Formula	Space group	System	Theory	Result
Li2TeO4	P21/c	-	G0W0 with spin-orbit coupling	calculated band gap 4.8 eV
KZn4P3	R-3m	(10-14) surface	r2SCAN	surface energy σ 0.4 J/m^2
orthorhombic NbVO₅	No. 62	(100) surface plane	band alignment in G0W0 (on r²SCAN's bands)	ionization energy (G0W0) 9.45 eV; G0W0 electron affinity 5.93 eV
MgIn10Se10S6	R-3m	-	HSE06	calculated band gap 1.0 eV
rhombohedral TiSn₃Ge₄O₁₂	No. 148	-	r2SCAN	K_0 37 GPa
orthorhombic WIr₈Tl	No. 63	-	r2SCAN	enthalpy of formation -0.1 eV per atom
trigonal Mn₂Rh₃Bi	No. 164	(101̄3) surface plane	r2SCAN	surface energy σ 1.3 J/m^2
monoclinic barium bismuth titanate	No. 9	-	r2SCAN	volume per atom 13 Å³ per atom
rhombohedral Cs₂Sn₂WN₄	No. 148	(0001) surface plane	r²SCAN+rVV10	VBM depth below vacuum 1.8 eV
Na2PdPtIn	Cc	-	r²SCAN+rVV10	volume per atom 22 Å³ per atom
orthorhombic Ba₃SrAg₈Si₄S₁₆	No. 22	-	a fit to the RPA's screening (on r²SCAN's bands)	inverse screening length μ 1.28 Å⁻¹
orthorhombic NbMo₂Ga₂B₄	No. 71	-	r2SCAN	calculated band gap 0.0 eV
orthorhombic BaLuYSn₂Se	No. 59	(001) surface plane	r²SCAN+rVV10	workfunction 1.6 eV
tetragonal NbMn₆RuAs₂	No. 99	-	r2SCAN	enthalpy of formation -0.3 eV per atom
Zn2SeF2	P-4m2	-	r²SCAN+rVV10	volume per atom 20 Å³ per atom
Ti3Sn12TeO32	Fmmm	-	r²SCANh	enthalpy of formation -2.0 eV per atom
monoclinic Ta₂Au₆Al	No. 12	compare: mixture	LDA	V_LDA 16.35 Å³ per atom; energy of formation ΔE_f (DFT-LDA) -0.217 eV per atom
orthorhombic Ba₂BiAlS₅	No. 62	-	r²SCAN+rVV10	net magnetization 0.0 Bohr magnetons per atom
tetragonal Os₂ZnGa₂	No. 139	-	r2SCAN	density 13.96 g/cc; signed distance to the hull of all other phases (positive above) 267 meV/atom; E_coh per atom 4.59 eV per atom; DOS at E_F 0.74 per eV per atom
rhombohedral mercury indium sulfide	No. 160	-	r²SCAN+rVV10	shear modulus of elasticity 19 GPa; E 52 GPa
orthorhombic Pd₄Si	No. 65	(110) surface plane	r2SCAN	workfunction 4.6 eV
rhombohedral Ca₂Hg₂N	No. 166	-	r²SCAN+rVV10	shear modulus of elasticity 20 GPa; E 52 GPa
KSr2Y2Ge2O8(AsO4)	Ibca	-	HSE06	volume per atom 14 Å³ per atom
rhombohedral KScS₂	No. 166	-	r2SCAN	density 2.67 g/cc; signed distance to the hull of all other phases (positive above) -87 meV/atom; E_coh per atom 4.73 eV per atom